Computed values

Compound & Space group & System & Theory & Remark & Result \\
\hline
tetragonal Nb₂Pd & I4/mcm & - & rMS-RPBEl & - & DOS near E_F (about ±0.2 eV) 1.087 states/eV per atom \\
tetragonal Cs₂AuCdI & P4/nmm & pressurized to 8 GPa & WC & - & DOS near E_F (about ±0.2 eV) 0.177 states/eV per atom \\
cubic LaYCuZn & F4̄3m & with the lattice vectors of LaYAgZn & r2SCAN meta-GGA & - & DOS near E_F (about ±0.2 eV) 0.785 states/eV per atom; mean Fermi velocity ⟨v_F⟩ 3.927 10⁵ m/s; unscreened plasma energy averaged over polarisation directions 3.893 eV; product of resistivity and electron mean free path, averaged over directions 15.54 10⁻¹⁶ Ω m² \\
monoclinic Ti₂V₃C₄ & C2/m & pressurized to 12 GPa & r2SCAN meta-GGA & - & DOS near E_F (about ±0.2 eV) 0.391 states/eV per atom \\
rhombohedral LiCaRuGa₃ & R3m & -0.75% biaxial strain parallel to (0001) & HSE06 hybrid DFT & - & DOS near E_F (about ±0.2 eV) 0.449 states/eV per atom; ΔE vs. the undeformed cell 0.854 meV per atom; direction-averaged in-plane stress σ_ip (positive for tension) -1.120 GPa \\
tetragonal WIr₂Cu & I4/mmm & - & r²SCAN+rVV10 & - & DOS near E_F (about ±0.2 eV) 0.398 states/eV per atom; mean Fermi velocity ⟨v_F⟩ 6.338 10⁵ m/s \\
NbWMo4 & Cmmm & - & BEEF-vdW & - & DOS near E_F (about ±0.2 eV) 0.525 states/eV per atom \\
tetragonal TiIr₅P & P4/mmm & - & vdW-DF-C09 & - & DOS near E_F (about ±0.2 eV) 0.509 states/eV per atom \\
trigonal Hf₄Al₂CB & P3̄m1 & - & r2SCAN meta-GGA & - & DOS near E_F (about ±0.2 eV) 0.409 states/eV per atom \\
tetragonal NbNi₄ & I4/m & with the lattice vectors of NbPt₄ & LDA (VWN) & - & DOS near E_F (about ±0.2 eV) 1.666 states/eV per atom \\
hexagonal YAuGa & P6₃/mmc & - & r2SCAN meta-GGA & - & DOS near E_F (about ±0.2 eV) 0.416 states/eV per atom \\
trigonal Rh₃Ag₂Sb & P3̄m1 & - & DFT (PBEsol) & - & DOS near E_F (about ±0.2 eV) 0.880 states/eV per atom \\
cubic Ba₂As & Fm3̄m & - & DFT (PBEsol) & - & DOS near E_F (about ±0.2 eV) 0.818 states/eV per atom; mean Fermi velocity ⟨v_F⟩ 3.438 10⁵ m/s; Hill shear modulus 9.98 GPa; Young's modulus E in the Hill approximation 26.90 GPa; c11 55.28 GPa; c12 16.62 GPa \\
Rh2AgIn3 & P4/mmm & - & HSE06 hybrid DFT & - & DOS near E_F (about ±0.2 eV) 0.311 states/eV per atom \\
Zr3C2 & C2/m & on the lattice of Ti3C2 & r2SCAN meta-GGA & - & DOS near E_F (about ±0.2 eV) 0.404 states/eV per atom \\
monoclinic Y₄CNS₂ & P2/m & - & DFT-LDA & - & DOS near E_F (about ±0.2 eV) 0.206 states/eV per atom \\
monoclinic Ag₂Cu₃ & C2/m & - & r²SCAN+rVV10 & - & DOS near E_F (about ±0.2 eV) 0.272 states/eV per atom \\
BaAuCu & P-6m2 & - & r²SCAN+D3(BJ)-ATM & - & DOS near E_F (about ±0.2 eV) 0.368 states/eV per atom; mean Fermi velocity ⟨v_F⟩ 5.973 10⁵ m/s; unscreened plasma energy averaged over polarisation directions 4.025 eV; free-carrier plasma energy in the ab plane 4.389 eV; Drude ħω_p (c-axis component) 3.172 eV; product of resistivity and electron mean free path, averaged over directions 22.37 10⁻¹⁶ Ω m² \\
orthorhombic Si₃C & Pmn2₁ & - & r2SCAN meta-GGA & - & DOS near E_F (about ±0.2 eV) 0.070 states/eV per atom \\
cubic Pt₃Mg & Pm3̄m & - & HSE06 hybrid DFT & doubtful & DOS near E_F (about ±0.2 eV) 0.746 states/eV per atom; mean Fermi velocity ⟨v_F⟩ 4.925 10⁵ m/s \\
BaSrIn & F-43m & - & AM05 & - & DOS near E_F (about ±0.2 eV) 1.314 states/eV per atom; mean Fermi velocity ⟨v_F⟩ 2.218 10⁵ m/s \\
orthorhombic LaYMn₂Ru₂P₄ & C222 & - & SCAN & - & DOS near E_F (about ±0.2 eV) 0.492 states/eV per atom \\
Ru3Pt2Ni & P4/mmm & +0.75% biaxial strain in the (100) plane & SCAN & - & DOS near E_F (about ±0.2 eV) 1.156 states/eV per atom \\
LaSc2Ni & P4/mmm & - & r²SCAN+rVV10 & - & DOS near E_F (about ±0.2 eV) 1.041 states/eV per atom; mean Fermi velocity ⟨v_F⟩ 3.405 10⁵ m/s \\
Ta3Ru4Cu & Pmmm & - & DFT (PBEsol) & - & DOS near E_F (about ±0.2 eV) 0.358 states/eV per atom; Hill shear modulus 91.54 GPa; Young's modulus E in the Hill approximation 246.2 GPa; ν_VRH 0.345; longitudinal wave speed c_L in a polycrystal 5.216 km/s; speed of sound (shear waves, polycrystal) 2.540 km/s \\
tetragonal Nb₂Ru & I4/mmm & - & DFT-LDA & - & DOS near E_F (about ±0.2 eV) 0.894 states/eV per atom; mean Fermi velocity ⟨v_F⟩ 4.177 10⁵ m/s; Hill shear modulus 63.57 GPa; Young's modulus E in the Hill approximation 175.4 GPa; c11 314.5 GPa; c12 255.3 GPa \\
KCoTe2 & R3m & on the lattice of KCoSe2 & r²SCAN+rVV10 & - & DOS near E_F (about ±0.2 eV) 0.289 states/eV per atom; mean Fermi velocity ⟨v_F⟩ 2.276 10⁵ m/s \\
rhombohedral TlMnF₆ & R3̄ & - & r2SCAN meta-GGA & - & DOS near E_F (about ±0.2 eV) 0.297 states/eV per atom; spin polarization near the Fermi level 100 % \\
orthorhombic Ta₂Co₃Al & Cmmm & - & OFR2 & - & DOS near E_F (about ±0.2 eV) 0.925 states/eV per atom \\
hexagonal Ni₃Au₂Bi & P6̄m2 & - & BEEF-vdW & - & DOS near E_F (about ±0.2 eV) 0.840 states/eV per atom \\
tetragonal CaMgAu₂ & P4/mmm & +1.2% shear, axes [100] and [001] & r2SCAN meta-GGA & - & DOS near E_F (about ±0.2 eV) 0.384 states/eV per atom; mean Fermi velocity ⟨v_F⟩ 8.644 10⁵ m/s; ΔE vs. the undeformed cell 0.240 meV per atom; shearing stress (τ) 0.316 GPa \\
BaZn & Pm-3m & - & DFT-LDA & - & DOS near E_F (about ±0.2 eV) 0.776 states/eV per atom; mean Fermi velocity ⟨v_F⟩ 6.028 10⁵ m/s \\